Simulation summary

[r2SCAN] monoclinic Ag7Te2Se2 (Cm): resistivity times mean free path along worst axis = 108 ×10⁻¹⁶ Ω m²
[r2SCAN+rVV10] monoclinic ZrTh2Ba3As6 (C2/m): volume = 30.0 Å³ per atom
[r2SCAN+rVV10] monoclinic OsK2I2Cl4 (C2/m): volume = 29.9 Å³ per atom
[r2SCAN+rVV10] monoclinic Ba2CsBr5 (P2_1/c): mean Bader charge (Cs) = 0.84 e, mean Bader charge (Ba) = 1.56 e, mean Bader charge (Br) = -0.79 e
[HSE06] orthorhombic ZrLaS3 (Pnma): sizes of the largest moments within atomic spheres (Zr) = 0.24 μB
[r2SCAN] cubic AuCu4U (F-43m): field gradient Vzz (Cu) = -4.18 ×10²¹ V/m², field gradient's asymmetry (Cu) = 0.07, quadrupole coupling size (Cu) = 22.3 MHz, highest NQR line (Cu) = 11.1 MHz
[r2SCAN] tetragonal Au5YCa4 (P4/mmm): colour CIELAB (L*) = 72, colour CIELAB (a*) = 22, colour CIELAB (b*) = 4, colour CIELAB (C*) = 22
[r2SCAN] tetragonal IrNi (I4_1/amd): elastic constant (C11) = 405 GPa, elastic constant (C12) = 235 GPa, elastic constant (C13) = 224 GPa, elastic constant (C33) = 489 GPa, elastic constant (C44) = 178 GPa, elastic constant (C66) = 190 GPa
[r2SCAN] orthorhombic Sc3ON2 (Immm): absorption of a small sphere in water (400 to 700 nm) = 17 μm²/μm³, absorption of a small sphere in water (700 to 1350 nm) = 33 μm²/μm³
[r2SCAN+rVV10] monoclinic NbInCsCl6 (C2/c): Curie Weiss temperature = 9.2 K
[r2SCAN+rVV10] trigonal AmLi2Br6 (P-31m): energy above hull = 44 meV/atom, cohesive energy = 3.19 eV/atom, density = 4.86 g/cm³, formation energy with spin-orbit coupling = -1.577 eV/atom
[r2SCAN] CsBa(BH4)3 (P21212): nearest neighbours (B–H) = 1.21 Å, nearest neighbours (Ba–H) = 2.63 Å, nearest neighbours (Cs–H) = 3.05 Å
[r2SCAN] monoclinic BiLi2SbSe4 (P2/m): mean Bader basin volume (Li) = 4.1 Å³, mean Bader basin volume (Bi) = 23.0 Å³, mean Bader basin volume (Sb) = 22.0 Å³, mean Bader basin volume (Se) = 34.3 Å³
[r2SCAN+U] monoclinic CoCuRb2Cl6 (C2/m): formation energy = -1.45 eV per atom
[r2SCAN+U] orthorhombic V2AuO6 (Ibam): mean Bader basin volume (Au) = 19.9 Å³, mean Bader basin volume (V) = 7.7 Å³, mean Bader basin volume (O) = 15.7 Å³
[r2SCAN] orthorhombic SnLa2O5 (Pnma): distance to the next valence band = 0.00 eV